First-principles data

At the HSE level, the (La_Al + La_Al) complex in alpha-alumina (global-minimum configuration found for each charge state) (remark: not checked against measurements) shows a (+/0) CTL above the VBM of 1.09 eV, a ∂(ε(+1/0) − E_VBM)/∂P of 0 meV/GPa and a shift per unit pressure of the (+1/0) trap depth measured from the conduction band edge, E_C − E_T of 52 meV/GPa.
According to r²SCAN, the (N_O + Ca_Y) complex in cubic yttrium oxide (charge +3, C1 symmetry, atom: the defect's N, with 2 O, 1 Ca and 3 Y as neighbours) has a largest principal self-force constant with all other atoms frozen of 38.7 eV/Å², a self-force constant along the middle principal axis with the rest of the lattice frozen of 25.8 eV/Å² and an on-site IFC (softest axis, other atoms fixed) of 2.16 eV/Å².
According to r²SCAN, an In atom (bonded to 6 O at 2.12 to 2.22 Å) in amorphous indium gallium zinc oxide with an atomic ratio of In:Ga:Zn = 3:2:1 (pristine, quenched model 6) (remark: such values missed their lab check, which had only other elements; a learned potential made the glass) has a ¹¹⁵In quadrupolar coupling constant C_Q of -82 MHz and an EFG asymmetry parameter η of 0.84.
According to r2SCAN+rVV10 with HSE06 band edges, the K_Mo defect in α-molybdenum ditelluride (remark: a charge may not be stable) has a (+/0) CTL above the VBM of 0.12 eV, a (+/0) CTL below the CBM of 1.07 eV, a (0/-) CTL above the VBM of 0.35 eV and a (0/-) CTL below the CBM of 0.84 eV.
At the rev-vdW-DF2 level, the band of the bend of CH bonded to two C and Ir (mixed with the skeletal bend at CH bonded to two C and Ir; the 6th highest in wavenumber of 6 such; one mode per cell) at the reacting site after the step Pt(MeCp)Me3 → Pt(MeCp)Me2* + Me* on clean (111) surface of iridium (in-plane cell area of 1.0 nm²) (remark: such values missed their lab check in r2SCAN+rVV10; other bonds also changed, which the equation doesn't show; the product may have lower forms) shows a harm. freq. of 599 cm^-1.
At the r2SCAN + transition-state theory with a kT/h prefactor level, a regular Si-O bond near the HfO₂/Si(001) interface (0.1 Å into the Si from interface 2, the lower (001) face of Si against HfO2, total charge 0, reaction: Si-O + H2 → Si-H + H-O) (remark: one path at one site in one model; not checked against measurements) shows a log10(k_f/s⁻¹) with zero-point energy correction at 125 °C of -16.7 and a log10(k_f/s⁻¹) with zero-point energy correction at 400 °C of -4.4.
According to r2SCAN+rVV10, the reaction Si-H* + GeBr4 → Si-GeBr3* + HBr (ligand exchange on a hydrogen-ended surface) on hydrogen-passivated Si(100)-2×1 surface with one H bonded to each dimer Si atom (in-plane supercell area of 1.18 nm²) has an outward dipole moment of the cell at the transition state relative to the unreacted surface of -0.21 e Å, a Hirshfeld partial charge of the reacting Si at the TS of 0.09 e, a Hirshfeld partial charge of the reacting H at the TS of -0.04 e, a Hirshfeld partial charge of the reacting Ge at the TS of 0.31 e, a Hirshfeld partial charge of the reacting Br at the TS of -0.21 e and a shift in the cell's dipole toward the vacuum after the step and purge of any gaseous product, referenced to the pre-step surface of -0.38 e Å.
At the optB86b-vdW on r2SCAN geometries level, Sn migration by the vacancy mechanism in HfC (space group Fm-3m) (on C's site, paired with a vacancy of C) (remark: not checked against measurements) shows an E_b(solute–vacancy), with E_b > 0 for attraction of 0.18 eV.